## (-111)-oriented monoclinic HfO$_2$ after surface hydroxylation (2.3 × 10¹⁴ terminal and 2.3 × 10¹⁴ bridging OH groups/cm²), surface Hf atom (bonded to 6 O, and to Cl of the adsorbate; 1.6 Å below the adsorbate-free surface's top heavy atom) beside intact adsorbed SiMe3Cl, adsorbed at an areal density of 0.76/nm²
r2SCAN on r2SCAN+rVV10 geometries results
remark: at best metastable, as a reacted form is lower
ground-state Bader charge of Hf: 2.65 e
final-state Bader charge of Hf, including the core-hole charge: 2.79 e